Calculated properties

r2SCAN+rVV10 run on antipolar Pbca ZrO2 (201) slab in vacuum (8 cation layers), top and bottom surfaces each with 6 H2O added per 75 Å², Miller indices of the 10.1 × 5.3 × 5.1 Å cell (remark: not checked against measurements) finished: energy with respect to the bulk monoclinic (P21/c) phase and isolated H2O at 0 K = 1.4 meV per cation, energy of the uncleaved crystal above the bulk monoclinic phase (space group P21/c) = 21.0 meV per cation
r2SCAN meta-GGA run on (21-31) TB in hcp-Zr (remark: may depend on the cell's size) finished: shortest Zr–Zr interatomic distance = 2.76 angstrom
r2SCAN meta-GGA run on amorphous Ga-Zn-O with Ga:Zn = 5:1, Ga atom (bonded to 6 O; 3.63 Å from the defect) at an O vacancy with two H 2.7 and 4.2 Å away (charge +2; as one H on metal and a hydroxyl; the missing O was bonded to 3 Ga; the metals nearest to the vacant site are Ga at 2.0 Å, Ga at 2.1 Å, Ga at 2.4 Å, Ga at 2.8 Å and Ga at 3.4 Å) (remark: such values missed their lab check; a learned potential made the glass) finished: gallium-71 quadrupolar coupling C_Q = 18.5 MHz, η (EFG) = 0.06
binary-encounter-Bethe (BEB) theory on G0W0 levels//ωB97X-D3(BJ) run on gaseous SiMe2(OH), name: hydroxodimethylsilicon (remark: not checked against measurements) finished: electron-impact total ionization cross section (TICS) at 8 eV = 0.0515 Å², electron-impact total ionization cross section (TICS) at 10 eV = 0.356 Å², electron-impact total ionization cross section (TICS) at 12 eV = 0.718 Å², electron-impact total ionization cross section (TICS) at 15 eV = 1.77 Å², electron-impact total ionization cross section (TICS) at 20 eV = 4.49 Å², electron-impact total ionization cross section (TICS) at 30 eV = 8.29 Å²
HSE06 ΔSCF on r2SCAN+rVV10 geometries run on bare GaN(10-10), surface Ga atom (bonded to 3 N, and to N of the adsorbate; level with the adsorbate-free surface's top heavy atom; one of 2 alike) beside the adsorbed product of the step N2H4 → NHNH2* + H* (N2H4 dissociates at a bond to H), coverage 1.01 per nm² (remark: its lab check passed, but had no case like this; the product may have lower forms) finished: Ga 2p3/2 chemical shift referenced to the substrate's own Ga 2p3/2 line = 0.27 eV
rev-vdW-DF2 run on SiH3N(CH3)2(ads) → SiH2N(CH3)2(ads) + H(ads) on CoSi2(111) (Si termination, Cl precoverage 9.0 nm⁻²), supercell area of 1.12 nm² (remark: the surface itself rearranges; the layer rearranges into a higher form than its reference, and a lower one may exist; may include a further rebuilding of the surface) finished: Si-H separation at the saddle point for the dissociating bond = 2.05 angstrom, transition-state imaginary-mode wavenumber with immobile slab atoms, sign dropped = 665 cm⁻¹, total net Bader charge of the adsorbed species in the TS geometry = 0.10 e, ΔZPE‡ (forward) = -0.05 eV
rev-vdW-DF2//r2SCAN+rVV10 run on initially bare Rh(111), after adsorbing 16.1 F per nm², removal of one surface atom as RhF3(g), 0.75 nm² cell (remark: not checked against measurements; a rebuilt layer, which a real surface needn't reach; an upper bound; r2SCAN+rVV10's magnetism here may be an artefact) finished: removal energy of the most easily removed site found, with surface species providing any ligands = 3.47 eV
HSE06 hybrid DFT run on ordered GeSe0.75S0.25 (P-1), substitutional As impurity at the S site (AsS), ordered alloy (remark: may be too deep; not checked against measurements) finished: acceptor level (0/-1) above Ev = 0.15 eV
r2SCAN+rVV10 run on ZrN (100) surface, bare before adsorption, with 28.6 × 10¹⁴ H atoms/cm² adsorbed, 0.84 nm² supercell (remark: a rebuilt layer, which a real surface needn't reach; from a provisional projection) finished: average H–Zr ICOHP of added H bonded to 2 Zr = -2.30 eV, mean H-Zr bond order (ICOBI) for added H bonded to 2 Zr = 0.40
a mean-field microkinetic model on r2SCAN+rVV10//rev-vdW-DF2 (worse than guessing on published processes) run on thermal-mode ALD Mo on Mo(111) (precursor: MoO2Br2, co-reactant: H2), doses: 10 Pa for 2 s then 100 Pa for 10 s, with 5 s purges (remark: this model missed its lab check; a real surface may go on oxidising; self-limited growth) finished: net per-cycle Mo growth at 400 °C = 2.3 atoms/nm²
PBE0-D3(BJ)/SMD//B3LYP-D4 run on hydrolytic Si–Si scission of SiF3-Si(GeH3)3, a cluster model for SiGe, in water, 3 additional explicit water molecules, pure water, associative mechanism (remark: this method missed its lab check) finished: complexation free energy at 25 °C (reactant complex minus separated reactants) = 29.8 kJ/mol, Gibbs free energy of the first transition state (Si-O bond formation and H transfer) relative to the separated reactants at 25 °C = 58.0 kJ/mol, relative free energy ΔG of the adduct IM1 at 25 °C (separated reactants taken as zero) = 16.4 kJ/mol, Gibbs free energy of TS2 (Si–Si bond cleavage) relative to the separated reactants at 25 °C = 77.9 kJ/mol, free energy of intermediate 2, with the bond cleaved and a new group on the centre, relative to the isolated reactants at 25 °C = 69.8 kJ/mol, Gibbs free energy of the product complex relative to the separated reactants at 25 °C = -61.0 kJ/mol
ωB97X-V run on reactant complex of the gas-phase ligand exchange Ni(tmeda)Cl2 + SiH2I2 → Ni(tmeda)ClI + SiH2ClI, triplet; tmeda: tetramethylethylenediamine finished: Σq_Hirshfeld (atoms of reactant 1) = 0.03 e, α minus β electron population on the first reactant's atoms = 1.98
HSE06 ΔSCF on r2SCAN geometries run on amorphous In-Zn-O with In:Zn = 1:5, Zn atom (neighbours O at 1.88, 2.03 and 2.20 Å; H at 1.56 Å; nearest metal Zn at 2.59 Å; 1.56 Å from the defect) at an O vacancy holding one H (charge -1; as H on metal; the missing O was bonded to 1 In and 3 Zn; nearest metals Zn at 1.6 Å, Zn at 1.9 Å, In at 2.1 Å, Zn at 2.5 Å and Zn at 3.1 Å) (remark: not checked against measurements; a learned potential made the glass; it may ionize in a larger cell; metals trap two of the electrons, and in HSE06 such forms are almost never as stable as charge +1; without the cell's charged background, about 0.2 eV higher per unit of positive charge) finished: XPS chemical shift ΔEb of the Zn 2p level relative to its mean in the defect-free film = 0.22 eV
DFT (PBEsol) run on H/Si(110) (H-capped everywhere but the reacting site), band of the antisymmetric Si-Cl stretch of Cl bonded to Si (2 modes per cell) at the reacting site after the step SiCl4(g) → SiCl3* + Cl* (at two bonded surface atoms (bare Si and bare Si)), 1.3 nm² surface cell (remark: not checked against measurements; the product may have lower forms; rough, from few k-points) finished: IR band intensity per simulation cell (sum over both field directions parallel to the surface) = 380 km/mol
HSE06 hybrid DFT run on O vacancy in the vicinity of the a-HfO2/a-La2O3 interface, distance to interface 2 = 3.2 Å, in a-HfO2, Hf coordination number 3 (remark: one site in one model; this method missed its lab check) finished: Fermi contact coupling of 177Hf at the atom carrying the most spin, charge state +1 = 154.0 MHz
rev-vdW-DF2 run on surface reaction SiH2Cl2(ad) → SiH2Cl(ad) + Cl(ad) on the Si termination of C54-TiSi2(111) in the presence of 5.9 preadsorbed I atoms per nm², supercell area of 1.36 nm² (remark: this method missed its lab check on clean surfaces' barriers; the layer has a lower arrangement that the search missed; the surface itself rearranges; counts from the reactant's rearranged layer; the saddle is mainly another motion than the bond's breaking; it binds differently on the clean surface; the clean surface's value is doubtful) finished: difference in gas-referenced transition-state energy between the covered and clean surfaces (covered − clean) = 1.19 eV
binary-encounter-Bethe (BEB) theory on G0W0 levels//ωB97X-D3(BJ) run on gaseous GeH3(vinyl), name: vinylgermane (remark: not checked against measurements) finished: electron impact energy at maximum σ_ion = 65 eV
r2SCAN+rVV10 run on a free-standing (101) film of 6 cation layers cut from tetragonal (P42/nmc) Hf0.5Zr0.5O2, indexed on a 3.6 × 3.6 × 5.2 Å cell, Hf and Zr in alternate planes, bare, doped with 1 Ba for Hf and 1 O vacancy per 45 Å² cell, dopants in the outermost cation layer (remark: not checked against measurements; the doped film is only metastable) finished: average ECN of Ba = 6.7, mean Ba bond distance = 2.620 angstrom, mean Ba Bader charge = 1.59 e, d_min(Ba–V_O) = 4.13 angstrom, average change in bond vectors far from the dopants = 0.02 angstrom
r2SCAN meta-GGA run on w-aluminum nitride, vacancy–Ca defect pair (VN–CaAl), charge +2, atom: Al with 4 N at 1.83 to 2.12 Å and 3 Al at 2.60 to 2.61 Å, 2.7 Å from the defect finished: net Bader charge on Al in the ground state = 2.36 e, Bader charge difference Δq of Al (defective minus pristine crystal) = -0.04 e
PBEsol on r2SCAN geometries run on niobium diboride (P6/mmm), vacancy-assisted Sn migration, substitutional on the Nb site, paired with V_Nb (remark: not checked against measurements; activation energies built on it missed their lab check) finished: barrier to migration parallel to the (001) plane = 5.19 eV, upper bound on the barrier to 3D long-range migration, Em = 8.40 eV, E_saddle,max (solute hops) − E_min (solute–vacancy pair) = 0.98 eV
vdW-DF2 run on MgCp2 adsorbed on bare TiN(100), molecularly adsorbed at 0.86 per nm² (remark: partly dissociated, with a bond stretched by over 18%) finished: shortest bond from adsorbate Mg to surface N = 2.13 angstrom
DFT (PBEsol) run on Rh(111)/Si-terminated 3C-SiC(111) coincidence interface containing Mo, 1 solute per 0.75 nm², 4:3 surface unit cell match, twist angle 30°, SiC strain 0.7% and 0.7% (remark: the same calculation in r2SCAN missed its lab check; an idealized interface, with no sites tried inside the SiC; the conductor would break within itself first) finished: ΔW_sep per solute atom (Rice-Wang), solute on the Rh fracture surface, negative for embrittlement = -0.26 eV
optB88-vdW//rev-vdW-DF2 run on RuCl(CO)3* → Ru(CO)3* + Cl* on Al/Ru-terminated RuAl(110) (remark: this method puts whole depositions too far uphill) finished: ΔrE for separately adsorbed species = 0.14 eV
rev-vdW-DF2 run on reaction Al(acac)I* → AlI* + acac* on Al/Cu-terminated θ-CuAl2(101), acac: acetylacetonate (remark: this method puts whole depositions too far uphill) finished: ΔrE for separately adsorbed species = 0.69 eV